Calculated properties

the gas-phase dissociative ionization e⁻ + InBr3(PMe3) → InBr3 + PMe3⁺ + 2 e⁻ was studied in r2SCAN-D4//ωB97X-D3(BJ) (remark: not checked against measurements), where its thermochemical threshold E_th(0 K) equals 8.99 eV. Within HSE06, germanium replacing aluminum neighboring a hydrogen interstitial defect (Ge_Al–H_i) in aluminum nitride (most favourable atomic arrangement for each defect charge) (remark: the pair may not be bound; not checked against measurements) is found to have a change in defect formation energy at -1.5% volumetric strain under hydrostatic deformation, charge state -2, Fermi level at the VBM of 270 meV, a change in defect formation energy at +1.5% volumetric strain under hydrostatic deformation, charge state -2, Fermi level at the VBM of -274 meV, a strain-induced shift in formation energy under -2% in-plane biaxial strain on (001), q = -2, E_F = E_VBM of 554 meV, a strain-induced shift in formation energy under +2% in-plane biaxial strain on (001), q = -2, E_F = E_VBM of -748 meV, a formation energy at -1% strain under [100] uniaxial stress relative to the unstrained crystal, charge state -2, energetically most favourable orientation, Fermi level at the valence band maximum of 106 meV and a formation energy at +1% strain under [100] uniaxial stress relative to the unstrained crystal, charge state -2, energetically most favourable orientation, Fermi level at the valence band maximum of -134 meV. Within r2SCAN, a copper interstitial defect (Cu_i) in indium nitride is found to have a d_NN(Cu–N) at q = +1 of 2.07 angstrom. ThSi2-type BaGe2 (I41/amd) (r2SCAN structure) was studied in r2SCAN + spin-orbit coupling + Boltzmann transport with a constant mean free path (remark: the same calculation in r2SCAN missed its lab check), where its apparent charge-carrier density from the modulus of the mean Hall constant at 295 K equals 2.35 ×10²² cm⁻³ and its Hall mobility per nm of mean free path at 295 K equals 0.820 cm²/(V s). The reaction O-Ta(NMe2)4* + H → O-Ta(NMe2)3* + HNMe2 (ligand's removal by a hydrogen atom; following O-H* + Ta(NMe2)5 → O-Ta(NMe2)4* + HNMe2; the grafted Ta is bonded to one O of the surface) on α-cristobalite SiO2(101) terminated by 4.9 non-geminal single silanol groups per nm² (surface cell area 1.63 nm²) was studied in HSE06-D3(BJ)//r2SCAN+rVV10 with a ωB97M-V cluster correction (remark: not checked against measurements; an electron probably moves on adsorption; the surface has already gained unpaired spins), where its adsorption energy before reaction (negative if bound) equals -0.68 eV. Within r2SCAN+rVV10, SH on N's site in free-standing monolayer h-BN (remark: the conduction band edge is a weakly bound state; such values missed their lab check) is found to have a (0/+1) CTL below the CBM of 5.70 eV and a (−1/0) CTL below the CBM of -0.17 eV. Within PBE0-D3(BJ), the gas-phase reaction SnMe3(OAc) → SnMe3 + OAc is found to have a r_min(Sn–O), leaving ligand, reactant of 2.068 angstrom, an upper end of the range of Sn–O distances to the leaving ligand in the optimized reactant structure of 2.781 angstrom, a sum of Wiberg-Mayer bond orders to the leaving ligand of 0.61, a relaxed force constant (1/compliance constant) of the scissile bond of 177 N/m, a sum of Bader atomic charges over the leaving ligand in the reactant of -0.73 e and a vertical electronic dissociation energy (unrelaxed fragments) of 422 kJ/mol. An F atom (bonded to 3 Ru of the surface; one of 3 alike) of reacted ClF3 (split into Cl (on Ru) and 3 × F (on Ru)) on clean Ru(0001) surface (adsorption density 0.99 nm⁻²) was studied in r2SCAN ΔSCF on r2SCAN+rVV10 geometries (remark: its lab check passed, but had no case like this; other products may be lower), where its E_B(F 1s) (E_F = 0, calibrated to one experimental line) equals 683.18 eV. Within ωB97M-V//ωB97X-D3(BJ), the ligand-exchange pathway from TiI4 + SiH(CH3)3 to TiHI3 + SiI(CH3)3 in the gas phase is found to have an Eckart tunnelling correction κ for the highest-energy TS at 100 °C of 1, an Eckart tunnelling correction κ for the highest-energy TS at 200 °C of 1, an Eckart tunnelling correction κ for the highest-energy TS at 300 °C of 1 and an Eckart tunnelling correction κ for the highest-energy TS at 400 °C of 1. Within rev-vdW-DF2//r2SCAN+rVV10, the reaction N-H* + HfCl4 → N-HfCl3* + HCl at a full inhibitor layer of acetylacetone (enol) (bound by Hacac + NH2* → C5H7O2* + NH3; 3.4 per nm²), less one molecule per cell, on amorphous Si3N4 with 4.3 NH2 and 4.3 NH per nm² (1.16 nm² cell) (remark: not checked against measurements; from a constrained structure, not a true saddle; its edge-sharing tetrahedra may be unusually reactive; one patch of a glass that a learned potential made; the slab has a lower form) is found to have a ΔE_TS (vs. separated reactants) of 0.05 eV, an E_TS − E_IS, with the adsorbed state as initial state (IS) of 1.40 eV and an E_TS(inhibited) − E_TS(uninhibited), each at its best site of 1.12 eV. Within scalar-relativistic LDA, the H + Zr system (two neutral atoms in free space) (classical trajectories on the repulsive branch of the lowest potential curve found, at the stated c.m. energy) (remark: not checked against measurements) is found to have an elastic momentum-transfer cross section Q_m at 100 eV of 1.10 Å², an elastic momentum-transfer cross section Q_m at 300 eV of 0.498 Å², an elastic momentum-transfer cross section Q_m at 1000 eV of 0.164 Å² and an elastic momentum-transfer cross section Q_m at 3000 eV of 0.0518 Å². the gas-phase reaction Sr(NEt2)2 → SrH(NEt2) + EtN=CHMe was studied in ωB97M(2)//PBE0-D3(BJ) (remark: not checked against measurements; the saddle lies below the separated products), where its enthalpy of activation, ΔH‡, at T = 298 K for one step equals 87.2 kJ/mol.